Calculated properties

B9C7N8 (space group R3m) by r²SCAN (remark: the magnetic order is undecided) => magnetic moment 0.02 μB per atom
WNb₂ThSr₂O₁₂ (space group C2/c, No. 15) by r²SCAN => magnetic moment 0.00 μB per atom